Simulation summary

Crystal & Space group & Case & Method & Surface formation energy [J/m²] \\
\hline
In3Sn2 & C2/m & (110) surface, 4.6 Å film & PET-OMAD-S (machine-learned potential) & 0.46 \\